{"compound": "LaInBr4", "space_group": "R-3m", "method": "r²SCAN+rVV10", "number of 4p electrons per bromine atom in filled states": 5.4, "centre of gravity of the occupied Br 4p states with respect to the top of the valence band [eV]": -2.45}
{"compound": "Ni2Ge", "space_group": "P-3m1", "method": "r2SCAN", "formation energy [eV/atom]": -0.1, "experiment": "Ni2Ge (Pnma): formation enthalpy -26.3 kcal/mol (298 K)"}
{"compound": "Y5In4Ga", "space_group": "P4/mmm", "method": "r2SCAN", "bare plasma frequency ω_pl [eV]": 3.44, "RMS Fermi velocity [×10⁵ m/s]": 5.14, "ρ_0 × λ [×10⁻¹⁶ Ω m²]": 25.8, "lowest plasma frequency ω_p [eV]": 2.71, "maximum plasma frequency [eV]": 3.75, "product of bulk resistivity and mean free path (ρ_0λ) along the optimal axis [×10⁻¹⁶ Ω m²]": 22.0}
{"compound": "MnRhSbO6", "space_group": "P-31c", "method": "HSE06", "largest unsigned sphere-projected magnetic moment among manganese sites [μ_B]": 3.49, "largest unsigned sphere-projected magnetic moment among rhodium sites [μ_B]": 0.32}